amorphous In-Zn oxide (In:Zn = 5:1), O atom (of a hydroxyl; neighbours In at 2.10 Å (which has 4 O), In at 2.29 Å (6 O), In at 2.38 Å (6 O); H at 1.002 Å; 1.0 Å from the defect) at interstitial H (charge +1; as a hydroxyl; nearest metals In at 2.5 Å, In at 2.7 Å, In at 2.8 Å, In at 2.8 Å and In at 2.9 Å), 1 eV broadening, energy scale calibrated to ZnO's measured peak
functional: LAK with a full core hole on r2SCAN geometries
remark: such values missed their lab check; a learned potential made the glass
onset energy of the oxygen K-edge NEXAFS spectrum at the 0.25 Mb level: 533.16 eV
center of mass of the O K-edge XAS spectrum between 528 and 548 eV: 539.20 eV
O K-edge XAS peak position (1st of 2 peaks): 534.5 eV
energy position of oxygen K-edge XANES peak 2 of 2: 539.0 eV

amorphous phase of In-Ga-Zn-O with 10:1:1 cation stoichiometry, O atom (neighbours In at 1.97 Å (which has 5 O), In at 2.10 Å (6 O), In at 2.20 Å (5 O)), quenched structure 5, no defects, broadening of 1 eV, energy axis shifted so the ZnO peak matches experiment
functional: r2SCAN with half a core hole
remark: such values missed their lab check; a learned potential made the glass
onset energy of the oxygen K-edge NEXAFS spectrum at the 0.25 Mb level: 530.68 eV
center of mass of the O K-edge XAS spectrum between 528 and 548 eV: 538.77 eV
O K-edge XAS peak position (1st of 3 peaks): 532.4 eV
energy position of oxygen K-edge XANES peak 2 of 3: 538.5 eV
photon energy at the 3rd of 3 O K-edge absorption maxima: 544.9 eV

amorphous ternary oxide containing gallium and zinc in a mole ratio of 2 to 1, O atom (neighbours Zn at 1.95 Å (which has 4 O), Ga at 2.02 Å (4 O), Zn at 2.05 Å (4 O), Zn at 2.12 Å (4 O); 3.97 Å from the defect) at an O vacancy (charge +2; the missing O was bonded to 3 Ga; nearest metals Ga at 2.5 Å, Ga at 3.3 Å, Zn at 3.3 Å, Zn at 3.4 Å and Ga at 3.5 Å), 1 eV smearing, energy calibration from the experimental ZnO peak position
functional: LAK with a full core hole on r2SCAN geometries
remark: such values missed their lab check; a learned potential made the glass; includes a lasting rearrangement of the glass
onset energy of the oxygen K-edge NEXAFS spectrum at the 0.25 Mb level: 532.20 eV
center of mass of the O K-edge XAS spectrum between 528 and 548 eV: 538.38 eV
O K-edge XAS peak position (1st of 3 peaks): 533.8 eV
energy position of oxygen K-edge XANES peak 2 of 3: 539.8 eV
photon energy at the 3rd of 3 O K-edge absorption maxima: 544.5 eV

amorphous In-Ga-Zn oxide (In:Ga:Zn = 2:1:2), O atom (of those within 4 Å) whose 1s level changes most at an O vacancy (charge +2)
functional: LAK with a full core hole on r2SCAN geometries
remark: such values missed their lab check; a learned potential made the glass; some sites include a lasting rearrangement of the glass
⟨E_onset⟩ of O K-edge XAS over the 3 sites bound to 2 In and 2 Zn (σ = 0.25 Mb, 1 eV smearing, energy scale set by the measured ZnO peak): 531.36 eV
⟨E_onset⟩ of O K-edge XAS over the 3 sites bound to 3 In and 1 Zn (σ = 0.25 Mb, 1 eV smearing, energy scale set by the measured ZnO peak): 531.63 eV
photon energy at which the O K-edge absorption cross-section rises to 0.25 Mb (mean of the 4 sites where the absorber is bonded to 1 In, 1 Ga and 1 Zn, 1 eV broadening, calibrated on the experimental ZnO peak): 531.64 eV
mean O K-edge centroid energy for 31 sites (528–548 eV window, 1 eV broadening, calibrated against the experimental ZnO peak): 538.39 eV
normalized first moment of the O K-edge XAS over 528–548 eV (1 eV broadening, energy axis aligned to the experimental ZnO peak, lowest of 31 sites): 537.99 eV
O K-edge absorption centroid (528–548 eV, 1 eV broadening, calibrated to the measured ZnO peak, maximum over 31 sites): 538.97 eV

amorphous phase of In-Ga-Zn-O with 3:2:1 cation stoichiometry, O atom (of a hydroxyl; neighbours In at 2.20 Å (which has 6 O), In at 2.21 Å (5 O); H at 1.002 Å; 1.0 Å from the defect) at interstitial H (charge +1; as a hydroxyl; nearest metals In at 2.4 Å, In at 2.6 Å, Ga at 3.0 Å, In at 3.1 Å and In at 3.3 Å), 1 eV smearing, energy calibration from the experimental ZnO peak position
functional: r2SCAN with half a core hole
remark: such values missed their lab check; a learned potential made the glass
onset energy of the oxygen K-edge NEXAFS spectrum at the 0.25 Mb level: 532.40 eV
center of mass of the O K-edge XAS spectrum between 528 and 548 eV: 539.80 eV
O K-edge XAS peak position (1st of 2 peaks): 533.9 eV
energy position of oxygen K-edge XANES peak 2 of 2: 540.8 eV

amorphous phase of In-Ga-Zn-O with 1:4:1 cation stoichiometry, O atom (neighbours Ga at 1.81 Å (which has 4 O), Ga at 1.92 Å (5 O), Ga at 1.97 Å (5 O)), quenched structure 8, no defects, broadening of 1 eV, energy axis shifted so the ZnO peak matches experiment
functional: LAK with a full core hole on r2SCAN geometries
remark: such values missed their lab check; a learned potential made the glass
onset energy of the oxygen K-edge NEXAFS spectrum at the 0.25 Mb level: 532.23 eV
center of mass of the O K-edge XAS spectrum between 528 and 548 eV: 538.87 eV
O K-edge XAS peak position (1st of 2 peaks): 534.6 eV
energy position of oxygen K-edge XANES peak 2 of 2: 539.3 eV

amorphous phase of In-Ga-Zn-O with 1:3:2 cation stoichiometry, O atom (neighbours Zn at 1.87 Å (which has 4 O), Zn at 1.97 Å (4 O), In at 2.03 Å (5 O); 3.18 Å from the defect) at an O vacancy (charge +2; the missing O was bonded to 2 In and 2 Zn; nearest metals In at 2.0 Å, In at 2.2 Å, Zn at 2.7 Å, Zn at 3.2 Å and Zn at 3.7 Å), 1 eV smearing, energy calibration from the experimental ZnO peak position
functional: r2SCAN with a full core hole
remark: such values missed their lab check; a learned potential made the glass
onset energy of the oxygen K-edge NEXAFS spectrum at the 0.25 Mb level: 531.20 eV
center of mass of the O K-edge XAS spectrum between 528 and 548 eV: 538.50 eV
O K-edge XAS peak position (1st of 4 peaks): 534.0 eV
energy position of oxygen K-edge XANES peak 2 of 4: 538.2 eV
photon energy at the 3rd of 4 O K-edge absorption maxima: 542.0 eV
O K-edge XAS peak position (4th of 4 peaks): 544.0 eV

amorphous In-Ga oxide (In:Ga = 1:2), O atom (neighbours Ga at 1.86 Å (which has 4 O), In at 2.09 Å (5 O), Ga at 2.12 Å (5 O), In at 2.26 Å (6 O)), defect-free, quenched sample 4, 1 eV broadening, energy scale calibrated to ZnO's measured peak
functional: LAK with a full core hole on r2SCAN geometries
remark: such values missed their lab check; a learned potential made the glass
onset energy of the oxygen K-edge NEXAFS spectrum at the 0.25 Mb level: 532.13 eV
center of mass of the O K-edge XAS spectrum between 528 and 548 eV: 538.81 eV
O K-edge XAS peak position (1st of 4 peaks): 533.5 eV
energy position of oxygen K-edge XANES peak 2 of 4: 536.7 eV
photon energy at the 3rd of 4 O K-edge absorption maxima: 539.7 eV
O K-edge XAS peak position (4th of 4 peaks): 546.4 eV

amorphous phase of In-Ga-Zn-O with 2:3:1 cation stoichiometry, O atom (neighbours In at 2.08 Å (which has 6 O), In at 2.09 Å (6 O), In at 2.14 Å (6 O)), quenched structure 7, no defects, broadening of 1 eV, energy axis shifted so the ZnO peak matches experiment
functional: LAK with a full core hole on r2SCAN geometries
remark: such values missed their lab check; a learned potential made the glass
onset energy of the oxygen K-edge NEXAFS spectrum at the 0.25 Mb level: 531.59 eV
center of mass of the O K-edge XAS spectrum between 528 and 548 eV: 538.44 eV
O K-edge XAS peak position (1st of 2 peaks): 533.3 eV
energy position of oxygen K-edge XANES peak 2 of 2: 538.5 eV

amorphous In-Zn oxide (In:Zn = 1:5), O atom (neighbours Zn at 1.88 Å (which has 4 O), Zn at 1.90 Å (4 O), Zn at 1.94 Å (4 O)), defect-free, quenched sample 6, 1 eV broadening, energy scale calibrated to ZnO's measured peak
functional: r2SCAN with half a core hole
remark: such values missed their lab check; a learned potential made the glass
onset energy of the oxygen K-edge NEXAFS spectrum at the 0.25 Mb level: 531.33 eV
center of mass of the O K-edge XAS spectrum between 528 and 548 eV: 538.63 eV
O K-edge XAS peak position (1st of 2 peaks): 535.4 eV
energy position of oxygen K-edge XANES peak 2 of 2: 539.9 eV

amorphous phase of In-Ga-Zn-O with 5:1:3 cation stoichiometry, O atom (neighbours Zn at 1.93 Å (which has 4 O), Zn at 1.97 Å (4 O), Zn at 1.98 Å (4 O), In at 2.40 Å (5 O); 3.06 Å from the defect) at an O vacancy (charge 0; the missing O was bonded to 3 In and 1 Zn; nearest metals Zn at 1.7 Å, In at 2.0 Å, In at 2.2 Å, In at 2.8 Å and Zn at 3.0 Å), 1 eV smearing, energy calibration from the experimental ZnO peak position
functional: LAK with a full core hole on r2SCAN geometries
remark: such values missed their lab check; a learned potential made the glass; it may ionize in a larger cell
onset energy of the oxygen K-edge NEXAFS spectrum at the 0.25 Mb level: 531.48 eV
center of mass of the O K-edge XAS spectrum between 528 and 548 eV: 538.41 eV
O K-edge XAS peak position (1st of 4 peaks): 532.8 eV
energy position of oxygen K-edge XANES peak 2 of 4: 536.7 eV
photon energy at the 3rd of 4 O K-edge absorption maxima: 539.3 eV
O K-edge XAS peak position (4th of 4 peaks): 545.8 eV

underdense amorphous InGaZnO4 of density 4.75 g/cm³, O atom (neighbours Ga at 1.94 Å (which has 4 O), Zn at 2.00 Å (4 O), In at 2.17 Å (5 O), In at 2.25 Å (5 O); 1.8 Å from the defect) at an O vacancy (charge +2; the missing O was bonded to 2 In and 1 Ga; nearest metals Ga at 1.7 Å, In at 2.5 Å, In at 2.7 Å, Zn at 3.1 Å and In at 3.4 Å), 1 eV smearing, energy calibration from the experimental ZnO peak position
functional: LAK with a full core hole on r2SCAN geometries
remark: such values missed their lab check; a learned potential made the glass
onset energy of the oxygen K-edge NEXAFS spectrum at the 0.25 Mb level: 531.95 eV
center of mass of the O K-edge XAS spectrum between 528 and 548 eV: 538.54 eV
O K-edge XAS peak position (1st of 3 peaks): 534.1 eV
energy position of oxygen K-edge XANES peak 2 of 3: 537.7 eV
photon energy at the 3rd of 3 O K-edge absorption maxima: 546.5 eV

amorphous phase of In-Ga-Zn-O with 2:2:1 cation stoichiometry, mean spectrum of 8 random O atoms, quenched structure 5, no defects, broadening of 1 eV, energy axis shifted so the ZnO peak matches experiment
functional: LAK with a full core hole on r2SCAN geometries
remark: such values missed their lab check; a learned potential made the glass
onset energy of the oxygen K-edge NEXAFS spectrum at the 0.25 Mb level: 531.98 eV
center of mass of the O K-edge XAS spectrum between 528 and 548 eV: 538.40 eV
oxygen K-shell absorption peak energy Ep (only peak): 534.5 eV

amorphous phase of In-Ga-Zn-O with 1:1:4 cation stoichiometry, O atom (neighbours Ga at 1.82 Å (which has 4 O), Zn at 1.90 Å (3 O), Zn at 1.95 Å (4 O); 3.13 Å from the defect) at an O vacancy (charge 0; the missing O was bonded to 3 Zn; nearest metals Zn at 1.6 Å, Zn at 1.7 Å, Zn at 2.1 Å, Zn at 3.0 Å and Zn at 3.0 Å), 1 eV smearing, energy calibration from the experimental ZnO peak position
functional: r2SCAN with a full core hole
remark: such values missed their lab check; a learned potential made the glass
onset energy of the oxygen K-edge NEXAFS spectrum at the 0.25 Mb level: 531.72 eV
center of mass of the O K-edge XAS spectrum between 528 and 548 eV: 538.68 eV
O K-edge XAS peak position (1st of 3 peaks): 536.6 eV
energy position of oxygen K-edge XANES peak 2 of 3: 539.9 eV
photon energy at the 3rd of 3 O K-edge absorption maxima: 542.5 eV

amorphous ternary oxide containing indium and zinc in a mole ratio of 1 to 3, O atom (of those within 4 Å) whose 1s level changes most at an O vacancy (charge +2)
functional: r2SCAN with a full core hole
remark: such values missed their lab check; a learned potential made the glass; some sites include a lasting rearrangement of the glass
⟨E_onset⟩ of the O K edge (mean of 34 sites, σ_abs = 0.25 Mb, broadening 1 eV, aligned to exp. ZnO peak): 531.58 eV
lower end of the range of oxygen K-edge onsets across 34 sites (defined at 0.25 Mb, 1 eV spectral broadening, energy axis calibrated with the measured ZnO peak): 530.90 eV
onset energy E_onset of the O K absorption edge at 0.25 Mb (largest of 34 site values, 1 eV broadening, calibrated against the measured ZnO peak): 532.10 eV
1σ(E_onset) for O K-edge absorption over 34 sites: 0.28 eV
⟨E_onset⟩ of O K-edge XAS over the 8 sites bound to 2 In and 2 Zn (σ = 0.25 Mb, 1 eV smearing, energy scale set by the measured ZnO peak): 531.53 eV
⟨E_onset⟩ of O K-edge XAS over the 14 sites bound to 1 In and 3 Zn (σ = 0.25 Mb, 1 eV smearing, energy scale set by the measured ZnO peak): 531.75 eV

amorphous ternary oxide containing gallium and zinc in a mole ratio of 1 to 5, O atom (neighbours Ga at 1.81 Å (which has 4 O), Zn at 1.96 Å (4 O), Zn at 2.08 Å (5 O)), defect-free cell from quench 6, reconstructed into a lower-energy geometry, 1 eV spectral smearing, energy scale anchored to the experimental peak of ZnO
functional: LAK with a full core hole on r2SCAN geometries
remark: such values missed their lab check; a learned potential made the glass
onset energy of the oxygen K-edge NEXAFS spectrum at the 0.25 Mb level: 531.95 eV
center of mass of the O K-edge XAS spectrum between 528 and 548 eV: 538.35 eV
oxygen K-shell absorption peak energy Ep (only peak): 534.4 eV